## thulium ruthenium boride (TmRu3B2) (space group P6/mmm, No. 191), compare: mixture
RPBE results
remark: 4f levels left out
RPBE band gap: 0.00 eV

## hafnium cobalt boride (HfCo3B2) (space group P6/mmm, No. 191), compare: mixture
RPBE results
RPBE band gap: 0.00 eV

## barium fluoride (BaF2) (space group P4/nmm, No. 129), compare: structure
RPBE results
RPBE band gap: 6.50 eV
experimental value: BaF2 (Fm-3m): band gap = 10.5 eV

## C-type aluminum metaphosphate (space group Cc, No. 9), compare: mixture
RPBE results
RPBE band gap: 5.60 eV

## lithium copper oxide (LiCu3O4) (space group Pm-3n, No. 223), compare: mixture
RPBE results
RPBE band gap: 0.00 eV

## tantalum carbide (TaC) (space group P63/mmc, No. 194), compare: structure
RPBE results
RPBE band gap: 0.00 eV